Calculated properties

[r2SCAN+rVV10] C14H18O10S2 (space group P-1, no. 2): electron DOS effective mass = 9.8 m0, effective density of states for electrons at room temperature = 7.7e+20 cm^-3, energy of the next conduction band above the lowest one = 0.69 eV, mh* = 5.7 m0, m*_DOS,h = 4.5 m0, VB effective density of states at room temperature = 2.4e+20 cm^-3
[r2SCAN+rVV10] FrTlS4 (space group P1, no. 1): electron DOS effective mass = 1.4 m0, effective density of states for electrons at room temperature = 4.1e+19 cm^-3, energy of the next conduction band above the lowest one = 0.56 eV, mh* = 1.4 m0, m*_DOS,h = 3.3 m0, VB effective density of states at room temperature = 1.5e+20 cm^-3
[r2SCAN+rVV10] Cs2PbGeCl6 (space group Fm-3m, no. 225): electron DOS effective mass = 0.93 m0, effective density of states for electrons at room temperature = 2.3e+19 cm^-3, energy of the next conduction band above the lowest one = 0.00 eV, mh* = 0.15 m0, m*_DOS,h = 0.15 m0, VB effective density of states at room temperature = 1.4e+18 cm^-3
[r2SCAN+U] La7Mo7O30 (space group R-3, no. 148): electron DOS effective mass = 1.3 m0, effective density of states for electrons at room temperature = 3.6e+19 cm^-3, energy offset of the next same-spin conduction band = 0.11 eV, opposite-spin CB edge relative to the overall CB minimum = 0.11 eV, mh* = 50 m0, m*_DOS,h = 8.8 m0